Simulation summary

| compound | system | theory | formation energy with the Fermi level at midgap [eV] |
|---|---|---|---|
| X1-Y2SiO5 | substitutional zirconium on the yttrium site (Zr_Y), Wyckoff site 4e at 0.03, 0.13, 0.23, growth conditions giving the lowest defect formation energy | r2SCAN with HSE06 band edges | -0.30 |